First-principles data

Within ωB97M-V//ωB97X-D3(BJ), O loss from gas-phase MnO<sub>2</sub>Cl⁺ to give rearranged MnOCl⁺ (remark: not checked against measurements; unsure, as CCSD(T) disagrees; the double hybrid and the other functionals disagree; spin-contaminated; a ground state's spin is unsure) is found to have an energy change on dissociation at 0 K of 1.81 eV.
the gas-phase reaction In(OH)⁻ → In + OH⁻ was studied in ωB97M-V//ωB97X-D3(BJ) (remark: not checked against measurements; more diffuse functions might bind the anion more), where its energy change on dissociation at 0 K equals 2.32 eV.
the dissociation of rearranged SnCl<sub>3</sub>(OAc)⁺ into SnCl<sub>2</sub>(OAc) and Cl⁺ in the gas phase was studied in ωB97M-V//ωB97X-D3(BJ) (remark: not checked against measurements), where its energy change on dissociation at 0 K equals 6.26 eV.
the gas-phase dissociation YI2(OH)⁺ (rearranged) → YI2 + OH⁺ was studied in ωB97M-V//ωB97X-D3(BJ) (remark: not checked against measurements), where its energy change on dissociation at 0 K equals 9.92 eV.